First-principles data

Task: estimate the r2SCAN result for YScTa2O8 (No. 3).
Answer: ΔH_mix relative to ScTaO4 (P2/c) and YTaO4 (P2/c) 20.82 meV/atom